Computed values

With r2SCAN, we obtain for an In atom (bonded to 5 O; 3.97 Å from the defect) at an O vacancy (charge +2; the missing O was bonded to 1 In, 1 Ga and 1 Zn; nearest metals Ga at 2.2 Å, In at 2.3 Å, Zn at 2.3 Å, Zn at 2.7 Å and Zn at 3.2 Å) in amorphous phase of InGaZnO4 (3 K/ps quench) (remark: not checked against measurements; a learned potential made the glass; without the cell's charged background, about 0.2 eV higher per unit of positive charge; with the core hole its sign may differ) an initial-state In 1s binding-energy shift (relative to its element's mean in the defect-free film) of 0.17 eV and an initial-state In 1s binding-energy shift (relative to the same atom without the defect) of 0.10 eV.